Simulation summary

Calculations on aniline adsorbed on AlN(0001), with three F for every four top Al atoms (coverage 1.00 per nm², intact) with r2SCAN+rVV10 (remark: the slab has an unscreened polarization field; a bond of the surface opens) yield a shortest adsorbate–surface N–Al distance of 1.97 Å, a length of the shortest N-H···F H-bond, measured from the adsorbate H atom to the acceptor of 2.17 Å, a maximum change in C–N bond length upon adsorption of 0.042 Å, a maximum change in N–H bond length upon adsorption of 0.022 Å and a largest change in carbon-carbon bond length on adsorption of 0.022 Å.